Benchmark for PrIr2Ge2 (P4/nmm)

Lattice constant a
- calculated, GGA-PBEsol: 4.22 Å
- lab: 4.235 Å (CaBe2Ge2 type)

Lattice constant c
- calculated, GGA-PBEsol: 10.04 Å
- lab: 10.057 Å (CaBe2Ge2 type)